formula & symmetry & theory & incompressibility [GPa] \\
\hline
MnCoSi4 & P4/mmm & PBEsol & 187 \\
cubic CoPdSi & F$\bar{4}$3m & PBEsol & 194 \\
tetragonal Rb$_{2}$KTeH & P4/mmm & SG4 & 15 \\
orthorhombic AlCoCuNi & Pmmm & PBEsol & 191 \\
hexagonal Sc$_{2}$GeS & P6$_{3}$/mmc & MACE-MPA-0 (machine-learned potential) & 69 \\
tetragonal Ga$_{2}$SiS & I$\bar{4}$2d & MACE-MPA-0 (machine-learned potential) & 63 \\
hexagonal InGa$_{2}$Sb$_{3}$ & P6$_{3}$mc & N12 & 45 \\
tetragonal Nb$_{2}$RuAg & P4/mmm & HISS & 218 \\